Computed values

planar-constrained hexagonal h-GaN with 12.5% of the cations replaced by Ca and 12.5% by Ge, zero stress, one Ga36Ca6Ge6N48 special quasirandom structure (SQS) by HSE06 on r2SCAN+rVV10 geometries (remark: not checked against measurements) → highest filled level relative to the wurtzite phase's (aligned at the anions) 0.04 eV, lowest empty level relative to the wurtzite phase's (aligned at the anions) -0.01 eV